Relaxed structures from a DFT study of the gas-phase protolysis GeCl(OH)3 + H2O → Ge(OH)4 + HCl

They can include metastable forms and fragments. Learned potentials proposed many of the starting structures.

A free molecule (1 Ge, 4 H and 4 O atoms, singlet), relaxed in ωB97X-D3(BJ):
9
pbc="F F F"
O -0.693 1.601 0.182
H -0.1 2.295 -0.131
Ge 0.002 -0.001 -0.003
O 1.021 -0.554 1.318
H 0.511 -0.971 2.022
O -1.352 -1.117 -0.082
H -2.136 -0.711 -0.47
O 1.03 0.067 -1.426
H 1.718 -0.609 -1.412

The reactants' complex (1 Cl, 1 Ge, 5 H and 4 O atoms, singlet), relaxed in ωB97X-D3(BJ):
11
pbc="F F F"
O -1.442 0.325 -0.437
H -1.485 0.205 0.535
Ge 0.207 0.31 -0.977
O 1.129 -0.616 0.225
H 2.075 -0.645 0.038
O 0.32 -0.38 -2.583
H -0.399 -1.002 -2.751
Cl 1.11 2.228 -1.117
O -0.853 -0.267 2.23
H 0.024 -0.532 1.905
H -0.687 0.374 2.931
